DFT results

| formula | space group | system | theory | remark | result |
|---|---|---|---|---|---|
| tetragonal TaIr | I41/amd | - | r2SCAN+rVV10 | - | N(E) within ~0.2 eV of EF 0.504 states/eV per atom; Fermi velocity averaged over the Fermi surface 5.054 10⁵ m/s |
| Ni5SnAs2 | - | (001) surface slab, slab thickness of about 11 Å, indexed in the ordered cell, As atoms nearest the surface replaced with P | AM05 | - | N(E) within ~0.2 eV of EF 0.656 states/eV per atom |
| rhombohedral VTa2NbC4(11-20) surface | R3m | 4.6 Å thin film | r2SCAN+SOC | - | N(E) within ~0.2 eV of EF 0.474 states/eV per atom |
| ordered YAs0.5Sb0.5 | - | (11-20) surface slab, approximately 8 Å thick, indexed in the unit cell of the ordered structure | GGA-PBEsol | - | N(E) within ~0.2 eV of EF 0.150 states/eV per atom |
| BaMg2AuAg | I4mm | (100) surface, 4.5 Å film | LDA | doubtful | N(E) within ~0.2 eV of EF 0.463 states/eV per atom |
| WReSe4 | Pmmn | sheet, 3 layers | LDA | - | N(E) within ~0.2 eV of EF 0.432 states/eV per atom |
| hexagonal Au2Bi3(0001) surface | P63/mmc | 13.3 Å thin film | r²SCAN | doubtful | N(E) within ~0.2 eV of EF 0.587 states/eV per atom |
| orthorhombic MoRu3Ni2 | Amm2 | - | r²SCAN | - | N(E) within ~0.2 eV of EF 0.982 states/eV per atom |
| Hf2Zr3C5 | C2/m | (100) surface, 9.5 Å film | HSE | - | N(E) within ~0.2 eV of EF 0.310 states/eV per atom |
| hexagonal Zr4InGeN2(11-20) surface | P-6m2 | 4.9 Å thin film | r2SCAN+SOC | - | N(E) within ~0.2 eV of EF 0.665 states/eV per atom |
| hexagonal Mg3Y3CuGe2(10-10) surface | P-62m | 6.2 Å thin film | WC | doubtful | N(E) within ~0.2 eV of EF 0.593 states/eV per atom |
| orthorhombic U2CrN3 | Immm | - | LDA | - | N(E) within ~0.2 eV of EF 1.463 states/eV per atom; maximum site-projected spin moment 0.000 μ_B |
| V2Mo3Cr4 | P-3m1 | (10-10) surface, 3.6 Å film | GGA-PBEsol | - | N(E) within ~0.2 eV of EF 1.217 states/eV per atom |
| rhombohedral FeCo2Ni(11-20) surface | R3m | 7.4 Å thin film | HSE | doubtful: the run may have ended in a false, metastable or unconverged electronic or spin state | N(E) within ~0.2 eV of EF 0.189 states/eV per atom; spin polarisation of the electronic states near the Fermi level 13.58 %; maximum site-projected spin moment 3.354 μ_B |
| α-WB(100) surface | - | 4.7 Å thin film | GGA-PBEsol | - | N(E) within ~0.2 eV of EF 0.567 states/eV per atom |
| orthorhombic Cu2InSn(100) surface | Pmmn | 8.1 Å thin film | GGA-PBEsol | doubtful | N(E) within ~0.2 eV of EF 0.475 states/eV per atom |
| rhombohedral Sc4PtCu2Al | R-3m | - | r²SCAN | - | N(E) within ~0.2 eV of EF 0.670 states/eV per atom |
| Ru2RhAl3 | P-3m1 | (10-10) surface, 10.9 Å film | mBEEF | - | N(E) within ~0.2 eV of EF 0.490 states/eV per atom |
| Ag(311) surface | - | 12.2 Å thin film | SCC-DFTB (tight binding) | - | N(E) within ~0.2 eV of EF 0.328 states/eV per atom |
| rhombohedral CoNi2Zn(11-20) surface | R-3m | 5.0 Å thin film | HSE | doubtful: the run may have ended in a false, metastable or unconverged electronic or spin state | N(E) within ~0.2 eV of EF 0.221 states/eV per atom; spin polarisation of the electronic states near the Fermi level -10.43 %; maximum site-projected spin moment 2.328 μ_B |
| tetragonal NbIr2(001) surface | I41/amd | 12.0 Å thin film | v2-sregTM | - | N(E) within ~0.2 eV of EF 0.719 states/eV per atom |
| tetragonal Pd5Cu4(101) surface | I4/mmm | 10.1 Å thin film | r²SCAN | - | N(E) within ~0.2 eV of EF 0.862 states/eV per atom |
| MoCuAl4 | P4/mmm | - | HISS | - | N(E) within ~0.2 eV of EF 0.378 states/eV per atom |
| hexagonal Zr3IrGa5(10-10) surface | P-62m | 5.7 Å thin film | HSE | - | N(E) within ~0.2 eV of EF 0.442 states/eV per atom |
| tetragonal La2Rh2Pd(101) surface | P4/mbm | 6.9 Å thin film | optB88-vdW | - | N(E) within ~0.2 eV of EF 0.379 states/eV per atom |
| tetragonal CoAu8(100) surface | I4/mmm | 13.0 Å thin film | r²SCAN | not the ground state; doubtful: the cells may be in different spin or electronic states, so their differences needn't come from the stated change | N(E) within ~0.2 eV of EF 0.402 states/eV per atom; spin polarisation of the electronic states near the Fermi level -25.20 %; maximum site-projected spin moment 2.331 μ_B |
| trigonal Nb2Ru(11-20) surface | P-3m1 | 4.5 Å thin film | r²SCAN | - | N(E) within ~0.2 eV of EF 1.067 states/eV per atom |
| tetragonal HfNb2Ga2(100) surface | P4/mbm | 7.0 Å thin film | HSE | - | N(E) within ~0.2 eV of EF 0.856 states/eV per atom |
| tetragonal Sc2NbZn(110) surface | P4/mmm | 6.5 Å thin film | rVV10 | - | N(E) within ~0.2 eV of EF 1.113 states/eV per atom |
| Pd3Cu | - | (0001) film, about 9 Å thick, with Mn for the outermost Cu | GGA-PBEsol | doubtful | N(E) within ~0.2 eV of EF 1.048 states/eV per atom |
| monoclinic Ba3In2Bi4(010) surface | C2/m | 9.8 Å thin film | optB88-vdW | - | N(E) within ~0.2 eV of EF 0.410 states/eV per atom |
| Ca3Ir2B | C2/c | (100) surface, 13.4 Å film | r²SCAN | - | N(E) within ~0.2 eV of EF 0.455 states/eV per atom |